1. Cd1 Cl6 K1 Pu1 [P$\bar{3}$1c, No. 163]: r2SCAN+rVV10 site moments (Pu) 4.71 μB
2. Mn1 Ni9 Sn2 [P4/mmm, No. 123]: DFT (r2SCAN) site moments (Mn) 3.59 μB
3. Cu3 Li4 Mn1 O16 P4 [Pm, No. 6]: r2SCAN+U site moments (Mn) 4.20 μB
4. Cr1 Ni6 Pd1 [P4/mmm, No. 123]: DFT (r2SCAN) site moments (Pd) 0.24 μB
5. UH2I2Cl2 [C2/m]: r2SCAN+rVV10 site moments (U) 1.87 μB, site moments (Cl) -0.06 μB
6. Br4 Eu1 Rb2 [Pbam, No. 55]: r2SCAN+rVV10 site moments (Eu) 6.89 μB
7. Cu1 F6 Zn2 [Pnnm, No. 58]: r2SCAN+U site moments (Cu) 0.81 μB
8. Au1 Eu1 Sb1 Sr1 [F$\bar{4}$3m, No. 216]: r2SCAN+rVV10 site moments (Eu) 6.90 μB, site moments (Sb) -0.06 μB
9. Cl8 In2 Pa1 Pb1 [P2/m, No. 10]: r2SCAN+rVV10 site moments (Pa) 0.92 μB
10. As1 Br3 Ca1 Eu2 [P4/mmm, No. 123]: r2SCAN+rVV10 site moments (Eu) 6.85 μB, site moments (As) -0.08 μB
11. Ac1 Cu3 F12 Tl2 [R$\bar{3}$m, No. 166]: DFT (r2SCAN) site moments (Cu) 0.94 μB
12. Co5 Fe1 [P4/mmm, No. 123]: DFT (r2SCAN) site moments (Fe) 2.90 μB